Calculated properties

Task: estimate the B3LYP-D4/C-PCM with 12 explicit outer waters result for the aqueous species In(C4H4O6)(H2O)4⁺ (octahedral, singlet, ligand bound by 1 alcohol O and 1 carboxyl O, protonated at alcohol O and carboxyl O; ligand, in any protonation state: L-tartrate).
Answer: mean bond length from In to the ligand's alcohol O 2.099 Å, dav(In–O_carboxyl) 2.206 Å, In–water bond distance (avg.) 2.219 Å, number of H-bonds donated by the solute to the outer waters 8 and number of hydrogen bonds donated to the solute by outer-shell water molecules 6